Calculated properties

| Crystal | Space group | System | Functional | Average nearest-neighbor distance [Å] | Slab thickness d between the centres of the outermost atoms [Å] | Shortest interatomic distance d_min [Å] |
|---|---|---|---|---|---|---|
| Ag-Cu compound Ag8Cu | P-1 | (001) facet, 18.3 Å thick | DFT-r2SCAN | 2.777 | 17.30 | 2.665 |
| La-Ag-Al compound LaAg4Al2 | I4/mmm | (100) facet, 10.4 Å thick | DFT-r2SCAN | 2.780 | 9.649 | 2.678 |